formula  symmetry  case  method  remark  result
B2 LiAg  -  r2SCAN-optimized geometry  r²SCAN+SOC  -  ρ₀λ figure of merit in the constant-mean-free-path approximation 9.87 ×10⁻¹⁶ Ω m²
the reaction COOH* → COH* + O* on Cu(111)  -  -  RPBE//rev-vdW-DF2  not checked against measurements  reaction energy relative to isolated adsorbed species, without coadsorbate interactions 1.56 eV
Si0.5Ge0.5(100)-(2×1), with one H on each dimer atom  -  band of the Si-H stretch of SiH bonded to Ge and two Si (mixed with the Si-H stretch of SiH bonded to two Ge and Si; one mode per cell), 1.2 nm² cell  rev-vdW-DF2  not checked against measurements; one random arrangement of the alloy  IIR per cell (E ⊥ surface) 3.6 km/mol
vitreous Si2N2O  -  reaction Si-O + H2 → Si-H + H-O of one molecule with one Si-O bond, a single 1.63 Å bond, picked for its low TS energy, between the attacked Si (bound to 3 O, 1 N) and the leaving O (bound to 2 Si, bond angle 120°)  r²SCAN+rVV10  a learned potential made the glass  calculated zone-centre energy gap of the cell prior to the molecule's arrival 4.11 eV; calculated cell bandgap at the Γ point with the molecule adjacent, prior to reaction 4.16 eV
ordered Hf0.5Zr0.5O2  Pc  Al at the Zr position, polar orthorhombic phase, Hf and Zr in alternate (001) planes, charge 0, spin 1/2, about C1 symmetry, nucleus: O with 1 Al at 1.97 Å, 1 Hf at 2.35 Å and 1 Zr at 2.47 Å, with the most spin  HSE  a lower, rearranged state exists  a_iso(¹⁷O) -50.8 MHz; anisotropic ¹⁷O hyperfine coupling constant b (A∥ = a + 2b) -124 MHz; ¹⁷O quadrupole coupling constant -13.4 MHz; η 0.31; spin density integrated over the atom's Voronoi cell 0.826 electrons; site-projected net spin of s character (PAW sphere) 0.012 electrons
gas-phase reaction Cu(hfac)2(CO) → Cu(hfac)2 + CO  -  hfac: hexafluoroacetylacetonato  PBE0-D3(BJ)  a ligand is only loosely held  reactant Cu-C distance to the leaving group 2.708 Å; total Mayer-Wiberg bond order to the leaving ligand 0.06; sum of Bader atomic charges over the leaving ligand in the reactant 0.03 e; vertical electronic dissociation energy (unrelaxed fragments) 19 kJ/mol
gas-phase dissociative electron attachment e⁻ + GaBr3(PMe3) → GaBr2(PMe3)⁻ + Br  -  -  B2GP-PLYP-D3(BJ)//ωB97X-D3(BJ)  not checked against measurements  thermochemical onset at 0 K 1.67 eV
gas-phase ligand exchange WOCl4 + Al(N(CH3)2)3 → WO(N(CH3)2)Cl3 + Al(N(CH3)2)2Cl  -  -  ωB97X-D3(BJ)  -  W–N internuclear separation for the new bond in the first-listed product 1.89 Å; MBO(W–N) for the new bond in the first product 1.34; first product's Hirshfeld charge on tungsten 0.68 e; r(Al–Cl) for the bond formed in the second product 2.10 Å; Mayer bond order between the newly bonded Al and Cl atoms in the second product 1.13; Hirshfeld partial charge q(Al) in the second product 0.57 e
amorphous-phase InGaZnO4  -  O atom (neighbours Ga at 1.85 Å (which has 4 O), Zn at 2.01 Å (4 O), Ga at 2.09 Å (5 O), Zn at 2.21 Å (5 O); 3.75 Å from the defect) at an O vacancy (charge 0; the missing O was bonded to 2 In and 1 Zn; nearest metals In at 1.8 Å, In at 1.8 Å, Zn at 2.9 Å, Zn at 3.4 Å and Ga at 3.6 Å)  r²SCAN  not checked against measurements; a learned potential made the glass; with the core hole its sign may differ  O 1s binding energy shift in the initial-state approximation, relative to the O mean in the pristine film 0.07 eV; ΔEB(O 1s, initial state) with respect to the same site in the defect-free cell 0.62 eV
SiF3 adsorbed on the Si-terminated (10-11) surface of hexagonal MoSi2  -  -  rev-vdW-DF2  -  net Bader charge of the adsorbate -0.37 e; ΔΦ (after minus before adsorption) at one adsorbate per 1.07 nm² 0.61 eV; highest harmonic wavenumber of the adsorbate 845 cm-1
gallium(III) nitride (GaN)  -  vacancy–H defect pair (V_{N}–H_{i}), charge +2, C3v symmetry, local vibrational mode: the 2nd highest of 2  RPBE at r²SCAN's lattice  the H fills the vacancy; may lie within the host's longitudinal optical band  harmonic frequency calculated in the 72-atom host supercell with one k-point 741 cm-1
gas-phase reaction Ti(NMe2)3(NEt2) → Ti(NMe2)2(NEt2) + NMe2  -  -  r²SCAN-D4//PBE0-D3(BJ)  not checked against measurements  enthalpy of bond dissociation at 298 K 323.3 kJ/mol
gaseous BaI2  -  name: barium diiodide  binary-encounter-Bethe (BEB) theory on Hartree-Fock orbitals with an ωB97M-V threshold  not checked against measurements; too low, as an outer core shell is left out  total electron ionization (EI) cross-section maximum 17.4 Å²; electron impact energy at maximum σ_ion 44 eV
cleavage of chlorine from surface-bound SiClCH3, with SiCH3 and Cl both staying adsorbed, on tetragonal WSi2(112) terminated by silicon  -  -  RPBE//rev-vdW-DF2  -  activation barrier relative to the adsorbed reactant 0.32 eV
CH3CH(CH2)NCHCNC(CH2)CH3* → CH3CH(CH2)NCHCNC(CH2)CH2* + H* step on the Ni-terminated δ-Ni2Si(100) slab (axes b < a < c)  -  -  r²SCAN+rVV10//rev-vdW-DF2  not checked against measurements  reaction energy relative to isolated adsorbed species, without coadsorbate interactions 0.30 eV
second intermediate in the aqueous cleavage of the Si-O bond of SiF3-OSi(OH)3 (a cluster model of SiO2) by HF with HCl  -  3 further explicit waters, etchant at 1 mol/L, its parts already together, associative path; at this point: adduct  ωB97M-V/SMD//B3LYP-D4  -  Wiberg bond index of the Si–O bond to the leaving group 0.53; IAO atomic charge at the Si centre 1.98 e; charge of the departing O atom in the intrinsic atomic orbital basis -0.98 e
gas-phase reaction Al(NCO)3 → Al(NCO)2 + NCO  -  -  ωB97M(2)//PBE0-D3(BJ)  not checked against measurements  enthalpy of bond dissociation at 298 K 515.7 kJ/mol
amorphous multicomponent oxide with In, Ga and Zn cations in a mole ratio of 5:1:3  -  O atom (bonded to 2 In and 2 Zn at 2.02 to 2.21 Å), non-defective cell, melt-quench realization 3  r²SCAN  such values missed their lab check; a learned potential made the glass; the sign means little, as η is near 1  C_Q(¹⁷O) -2.26 MHz; quadrupole asymmetry parameter η 0.97
aqueous [Ru(C7H6N2)(H2O)5]³⁺  -  octahedral, doublet, ligand bound by 1 ring N, protonated at ring N; ligand, in any protonation state: benzimidazole  ωB97M-V/SMD//B3LYP-D4 with no outer waters  -  energy of the highest occupied molecular orbital -9.188 eV; lowest virtual orbital energy εL (possibly a diffuse state) -1.911 eV; implicit solvation energy -1750.3 kJ/mol; molecular dipole moment referenced to the center of mass 19.10 D
amorphous Si3N4 with 4.3 NH2 and 4.3 NH per nm², carrying the product of Mo(PhEt)2 → Mo(PhEt)* + PhEt  -  H2 adsorbed, supercell area of 1.16 nm²  r²SCAN+rVV10  one patch of a glass that a learned potential made; the precursor's own reaction is doubtful; the slab has a lower form  Δμz of the cell on adsorption, with z along the outward normal and positive meaning positive end outward 0.00 e Å; vibrational zero-point term in the adsorption energy 0.07 eV; entropy of adsorption in the harmonic approximation at 250 °C and 1 bar -82 J/(mol K)
CuAu-ordered Ga0.5Al0.5As  -  F at the As position, ordered alloy, chemical potentials referenced to the elemental phases  rev-vdW-DF2 with HSE06 band edges  not checked against measurements  formation energy (EF = Eg/2) -1.86 eV; most stable charge state with the Fermi level at midgap 0.00 e
zirconium tin carbide MAX phase  P6_3/mmc  r2SCAN-optimized geometry  r²SCAN+SOC  -  (ρ₀λ)_a, constant mean free path 12.4 ×10⁻¹⁶ Ω m²; ρ₀λ product along c (constant mean free path approximation) 25.2 ×10⁻¹⁶ Ω m²; ρ×λ figure of merit (constant mean free path, from the isotropic average of the conductivity tensor) 14.9 ×10⁻¹⁶ Ω m²
strontium- and silicon-codoped wurtzite AlN, with 4.17% and 4.17% of cation sites occupied, respectively  -  0 GPa, Al44Sr2Si2N48 quasirandom supercell, single configuration  GGA-PBEsol  -  open-circuit longitudinal sound velocity along the c axis 10.32 km/s
HF-promoted cleavage of the Si–F bond by H2O in aqueous Si(OSiH3)2(OH)–F (a model cluster for fluorinated SiO2)  -  3 additional explicit water molecules, 1 M etchant, associative mechanism  PBE0-D3(BJ)/SMD//B3LYP-D4  this method missed its lab check; in ωB97M-V/SMD it lies below a neighboring minimum, so is no barrier from that side  G_rel of the 2nd TS (H transfer, 25 °C, reference: reactants at infinite separation) 56.5 kJ/mol
aluminium nitride (AlN)  -  Be–vacancy pair moving on the Al sublattice, path: the lowest for long-range travel within one plane, charge -4  r²SCAN  the pair may not be bound; a rival form or path lies close; not checked against measurements  migration volume (positive if pressure raises the barrier) 0.0 Å³; strain derivative of the migration barrier for biaxial strain in the (001) plane (tensile positive) -12 meV/%; smallest signed change in migration barrier per unit tensile strain over all orientations, uniaxial stress along [100] -68 meV/%; largest (most positive) strain coefficient of the migration energy among orientations, under uniaxial tension along [100] 38 meV/%
alpha-cristobalite SiO2 (101) surface carrying 4.9 × 10¹⁴ single silanols/cm²  -  band of the O-H stretch of OH bonded to Hf (the highest in wavenumber of 3 such; one mode per cell) at the reacting site before the step Hf-O-H* + HfCl4 → Hf-O-HfCl3* + HCl (earlier: HfCl4 binds at O-H and loses Cl as HCl, then H2O replaces the grafted group's Cl with OH, releasing HCl (three times)), simulation cell of 1.6 nm²  rev-vdW-DF2  such values missed their lab check in r2SCAN+rVV10  harmonic normal-mode frequency 3804 cm-1
pristine (110) surface of NiAl  -  MoCl5 adsorbed, 0.92 nm² supercell, gas pressure 10 Pa  transition-state theory on r²SCAN+rVV10  not checked against measurements  log₁₀ of the equilibrium fractional surface coverage of the undissociated molecule at 250 °C, reactions excluded 0.0
wurtzite BeO with Mg on 25% of the cation sites  -  stress-free, one quasi-random Be36Mg12O48 cell  HSE  not checked against measurements  clamped static relative permittivity perpendicular to the c axis 7.58; static relative permittivity εr along c at constant strain 9.60; in-plane optical dielectric constant (perpendicular to c) 2.89; extraordinary component of the high-frequency dielectric tensor, E ∥ c 2.94
aqueous half-reaction [Cu(C2H6O7P2)(H2O)3] + e⁻ ⇌ [Cu(C2H6O7P2)(H2O)]⁻ + 2 H2O  -  ligand, in any protonation state: 1-hydroxyethane-1,1-diphosphonate  r²SCAN-D4/SMD//B3LYP-D4 with no outer waters and a literature proton hydration energy  the same calculation in ωB97M-V/SMD missed its lab check; the method's mean absolute error on like measurements is 0.26 V  standard electrode potential vs SHE -0.06 V
amorphous HfO2 on an amorphous SiO2 substrate  -  Si atom (bonded to 4 O at 1.59 to 1.71 Å; 2.1 Å from the defect's centre; 1.6 Å into the amorphous SiO2 from the interface) at an O vacancy (charge +2; 0.3 Å into the amorphous HfO2 from the interface) in a stack  HSE  one small model of the interface; includes a wider rearrangement of the stack; atoms move off their sites  silicon partial atomic charge (IAO scheme, ground state) 1.80 e
rupture of the In–As bond of In(OH)2(H2O)-AsH2 (a molecular model of InAs) on attack by acetic acid in water  -  3 additional explicit water molecules, 1 M etchant, pathway in which the metal first binds the incoming group  r²SCAN-D4/SMD//B3LYP-D4  this method missed its lab check; the vibrations don't confirm a saddle; includes the metal's uptake of water; the metal may hold too few waters  Gibbs free energy change at 25 °C on going from the separated reactants to transition state 4 (breaking of the In-As bond) 12.6 kJ/mol
wurtzite AlN with Ca on 16.7% of the cation sites and Si on 16.7% of the cation sites  -  (0001) film at +2% biaxial strain, one quasi-random Al32Ca8Si8N48 cell, single domain  LDA  not checked against measurements  piezoelectric stress coefficient e33 1.73 C/m2; piezoelectric stress coefficient e31 -0.48 C/m2; piezoelectric stress coefficient e15 -0.26 C/m2; effective e31 of a clamped film -1.19 C/m2